Calculated properties

HfAl2O5 glass, reaction Al-O + HF → Al-F + H-O of one molecule with one Al-O bond, bond selected as typical, Al–O distance 1.74 Å, first shell of 4 O for the attacked Al and 3 Al for the leaving O, Al–O–Al angles involving the bond 111°, 133° by PBE0-D3(BJ) on r2SCAN+rVV10 geometries (remark: the same calculation in r2SCAN+rVV10 missed its lab check on reaction energies; a learned potential made the glass; other bonds change too; the search is unsure in glasses with a metal; the molecule splits at another bond first; the attacked bond doesn't fully break) -> net reaction energy E_rxn (reference: molecule in vacuum and empty glass matrix, negative values favorable) -0.21 eV
dissociation of adsorbed SiCl3 into adsorbed SiCl2 and adsorbed Cl on the Si-terminated (021) surface of C49-TiSi2 (indexed with a < c < b) by rev-vdW-DF2 (remark: not checked against measurements) -> ΔE_rxn (species adsorbed separately) -0.60 eV
the reaction CH3NH2* → CH2NH2* + H* on Ru(0001) by RPBE//rev-vdW-DF2 (remark: not checked against measurements) -> ΔE_rxn (species adsorbed separately) 0.11 eV
HCOOH* dissociation to HCOO* + H* on Br/Mo(110) with 5.3 Br atoms/nm², surface cell area 1.12 nm² by optB88-vdW//rev-vdW-DF2 (remark: not checked against measurements; the layer rearranges into a higher form than its reference, and a lower one may exist) -> ΔE_rxn (species adsorbed separately) -1.12 eV
dissociation of MoO2Cl* into MoO2* and Cl* on Si-terminated hexagonal MoSi2(10-11) by RPBE//rev-vdW-DF2 (remark: this method puts whole depositions too far uphill) -> ΔE_rxn (species adsorbed separately) 0.14 eV
the reaction Si(CH3)3(N(C(CH3)(NCH(CH3)2))(CH(CH3)2))* → iPr-amd* + Si(CH3)3* on Co(0001), iPr-amd: N,N'-diisopropylacetamidinate by r2SCAN+rVV10//rev-vdW-DF2 (remark: not checked against measurements) -> ΔE_rxn (species adsorbed separately) -1.33 eV
amorphous Al2O3 with 7.2 OH per nm², reaction C4H10O3P* + H2 → BuPO3H2 + H* at a full inhibitor layer of butylphosphonic acid (bound by BuPO3H2 + OH* → PC4H10O3* + H2O; 5.4 per nm²), 1.11 nm² cell by rev-vdW-DF2//r2SCAN+rVV10 (remark: r2SCAN+rVV10 missed its lab check on layers' densities and losses; one patch of a glass that a learned potential made; other bonds change too; the reference surface relaxed to a lower form; the slab has a lower form) -> reaction energy including product desorption, relative to the separated reactants 2.33 eV, reaction energy for desorption of the gaseous product 0.81 eV
amorphous Si3N4 with 4.3 NH2 and 4.3 NH per nm², reaction N-H* + HfCl4 → N-HfCl3* + HCl at a full inhibitor layer of acetylacetone (enol) (bound by Hacac + NH2* → C5H7O2* + NH3; 3.4 per nm²), 1.16 nm² cell by optB88-vdW//r2SCAN+rVV10 (remark: not checked against measurements; its edge-sharing tetrahedra may be unusually reactive; one patch of a glass that a learned potential made; the slab has a lower form) -> reaction energy including product desorption, relative to the separated reactants 1.11 eV
the reaction TiBr3* → TiBr2* + Br* on N/Ti-terminated TiN(100) by rev-vdW-DF2 (remark: this method puts whole depositions too far uphill) -> ΔE_rxn (species adsorbed separately) 0.47 eV
SiOCH model surface of methylated a-SiO2 (2.8 Si-CH3/nm², 1.4 OH/nm²), reaction SiMe3(NHSiMe3) → hmds* + H* (by N-H scission, opening one of the surface's Si-O bonds; SiMe3(NHSiMe3) = hexamethyldisilazane), 1.45 nm² supercell by r2SCAN+rVV10 (remark: not checked against measurements; one patch of a glass that a learned potential made; the slab may have a lower form) -> ΔE, separated reactants → adsorbed products 1.00 eV
Ir(CH2CHCH2)3(a) + H(a) → Ir(CH2CHCH2)2(a) + CH3CHCH2(a) step at the silicon-terminated (011) plane of IrSi (indexed with b < a < c) by optB88-vdW//rev-vdW-DF2 (remark: this method puts whole depositions too far uphill) -> ΔE_rxn (species adsorbed separately) -1.44 eV
hydroxylated ZnO (wurtzite) (0001), 5.6 bridging OH/nm^2, reaction OH* + MeSO3H → O3SMe* + H2O (surface group's replacement), 1.08 nm² surface cell by ωB97M-V//r2SCAN+rVV10 (remark: not checked against measurements; the polar slab has an unscreened field; the product isn't quite the equation's) -> E_rxn (separated products vs. separated reactants) -1.79 eV, reaction energy from separated reactants to adsorbed products, before desorption -2.92 eV, energy cost of desorbing the gaseous product from the surface 1.13 eV
dissociation of adsorbed RhH(PF3)3 into adsorbed Rh(PF3)3 and an adsorbed H atom on Si-terminated MnP-type RhSi(011) (axes b < a < c) by r2SCAN+rVV10//rev-vdW-DF2 (remark: this method puts whole depositions too far uphill) -> ΔE_rxn (species adsorbed separately) -0.38 eV
cyclo[CCCH2CH2CCHCH2CH2]* + O* → cyclo[CCCH2CH2CHCCH2CH]* + OH* on Ir(211) by r2SCAN+rVV10//rev-vdW-DF2 (remark: not checked against measurements) -> ΔE_rxn (species adsorbed separately) -0.02 eV
the reaction TaCp2* → Ta(cyclo[CCHCHCHCH])(Cp)* + H* on Si-terminated TaSi2(10-12) by r2SCAN+rVV10//rev-vdW-DF2 (remark: this method puts whole depositions too far uphill) -> ΔE_rxn (species adsorbed separately) -1.13 eV
reaction AlH2(Cp)* → AlH2* + (Cp)* on Al/Ir-terminated IrAl(110) by r2SCAN+rVV10//rev-vdW-DF2 (remark: this method puts whole depositions too far uphill; a bond is so stretched that an adsorbate may be little more than its pieces) -> ΔE_rxn (species adsorbed separately) 0.38 eV
reaction Pt(MeCp)(CH3)3* → Pt(MeCp)(CH3)2* + CH3* on Si-terminated PtSi(011) (axes b < a < c) by rev-vdW-DF2 (remark: this method puts whole depositions too far uphill) -> ΔE_rxn (species adsorbed separately) -2.87 eV
ZrSiO4 glass, reaction Si-O + H2O → Si-OH + H-O of one molecule with one Si-O bond, single site chosen for a low-energy product: bond length 1.62 Å, Si under attack bound to 4 O, departing O bound to 1 Si and 2 Zr with angles of 90° and 171° to that bond by PBE0-D3(BJ) on r2SCAN+rVV10 geometries (remark: the same calculation in r2SCAN+rVV10 missed its lab check on reaction energies; a learned potential made the glass; other bonds change too; the search is unsure in glasses with a metal; the attacked bond doesn't fully break) -> net reaction energy E_rxn (reference: molecule in vacuum and empty glass matrix, negative values favorable) -0.82 eV
surface reaction AlH(CH3)2I* + TiI3* → Ti(CH3)I3* + AlH(CH3)I* on the Al-terminated γ-TiAl(110) surface by rev-vdW-DF2 (remark: this method puts whole depositions too far uphill; an adsorbate has partly split) -> ΔE_rxn (species adsorbed separately) -0.19 eV
TiF3* → TiF2* + F* on the Al-terminated Al3Ti(110) surface by RPBE//rev-vdW-DF2 (remark: this method puts whole depositions too far uphill) -> ΔE_rxn (species adsorbed separately) 0.40 eV
the reaction CHCC* → CCC* + H* on Al-terminated Al3Ta(110) by rev-vdW-DF2 (remark: not checked against measurements) -> ΔE_rxn (species adsorbed separately) 0.44 eV
CCHC(O)CHC* fragmentation step giving CCHCO* + CHC* on an Rh(211) slab by r2SCAN+rVV10//rev-vdW-DF2 (remark: not checked against measurements; the slab's lower magnetic state isn't used) -> ΔE_rxn (species adsorbed separately) -0.81 eV
Si(111), with one Cl on each top Si atom, etch step H(g) → H (on the site's own Si), with the surface's Si-Si (the named bond) parted (the first reaction of H• near the Si-Si back bond of (*Si)2SiCl2; once the site has reacted with 1 Cl2), 1.15 nm² cell by r2SCAN+rVV10 (remark: not checked against measurements; an adsorbed atom starts beneath the surface; includes the strain of a crowded layer; its electronic state is in doubt; the path was followed in a higher electronic state) -> energy of the product relative to the separated reactants -2.51 eV
step in which adsorbed CHCHCHCHC and adsorbed O react to give adsorbed CHCCHCHC and adsorbed OH on Ni(111) by optB88-vdW//rev-vdW-DF2 (remark: not checked against measurements) -> ΔE_rxn (species adsorbed separately) -0.05 eV